Computed values

| Compound | Symmetry | Case | Functional | Remark | Highest Γ-point phonon frequency [cm-1] | experiment |
|---|---|---|---|---|---|---|
| BaCa2SeO6 | R-3, no. 148 | (0001) biaxial strain, ε = -1% | DFT-r2SCAN | without LO-TO splitting | 703 | - |
| rutile SnO2 | - | +1.5% equibiaxial strain in (100), other strain components zero | DFT-HSE06 | without LO-TO splitting | 741 | unstrained SnO2 (rutile, P42/mnm): highest zone-centre phonon = 776 cm⁻¹ (B2g Raman) |
| TiOsAl2 | F-43m | - | BEEF-vdW | without LO-TO splitting | 374 | - |
| CaZnCuGe2 | I-4m2, no. 119 | - | DFT-PBEsol | without LO-TO splitting | 257 | - |
| EuLa2O4I | P4/mmm, no. 123 | - | MACE-MPA-0 (machine-learned potential) | without LO-TO splitting | 463 | - |
| TiNbSiGe | Pmm2 | - | DFT-HSE06 | doubtful; without LO-TO splitting | 389 | - |
| Mn6N | P-31m, no. 162 | (0001) biaxial strain, ε = -0.8% | DFT-PBEsol | without LO-TO splitting | 693 | - |
| LaAgZnAl2 | Imm2, no. 44 | - | PET-MAD-S 1.6 (machine-learned potential) | without LO-TO splitting | 306 | - |
| SrOs2O6 | P-31m, no. 162 | (0001) biaxial strain, ε = +1% | DFT-PBEsol | without LO-TO splitting | 659 | - |
| 1T-MnSe2 | - | (0001) biaxial strain, ε = +0.75% | r2SCAN+rVV10 | without LO-TO splitting | 289 | - |
| Al2Se2ClBr | Cm, no. 8 | - | PET-OMAD-S+D3(BJ) (machine-learned potential) | doubtful: it relaxed to a cell whose proportions differ from the given one's by over 8%; without LO-TO splitting | 472 | - |
| Ti8Fe2ZnCd | I4/mmm, no. 139 | ε_[001] = +0.75%, uniaxial | DFT-PBEsol | without LO-TO splitting | 339 | - |